crystal & symmetry & functional & remark & result \\
\hline
Sr2Rh3Cu & R-3m, rhombohedral & r2SCAN meta-GGA & - & product of resistivity and electron mean free path along the least favourable axis 157 ×10⁻¹⁶ Ω m² \\
Sc2Nb3Si3 & Amm2, orthorhombic & r2SCAN meta-GGA & - & bare Drude plasma energy 2.03 eV; minimum unscreened ħω_p over polarizations 1.48 eV; first (lowest) plasmon energy 18.15 eV; fraction of incident sunlight absorbed by an opaque specimen 45 %; visible light transmission (VLT) through a 10 nm film 22 %; hyperbolic bandwidth 0.00 eV \\
HfTa6Mo2 & C2/m, monoclinic & r2SCAN meta-GGA & metallic, and in good metals electrons carry most of the heat & bulk/shear modulus ratio 2.68; longitudinal sound velocity v_L 4.43 km/s; transverse elastic wave velocity v_t 2.21 km/s; Debye velocity 2.48 km/s; Debye temp. 283 K; κ_ph,min 0.72 W/(m K) \\
potassium manganese fluoride (KMnF3) & Imma, orthorhombic & r2SCAN+U & - & electric field gradient V_zz at K -0.57 ×10²¹ V/m²; electric field gradient asymmetry η at the potassium nucleus 0.32; magnitude of e²qQ/h at the K site 0.834 MHz; highest zero-field quadrupole resonance frequency of the K nuclei 0.424 MHz; electric field gradient V_zz at Mn 0.30 ×10²¹ V/m²; electric field gradient asymmetry η at the manganese nucleus 0.42 \\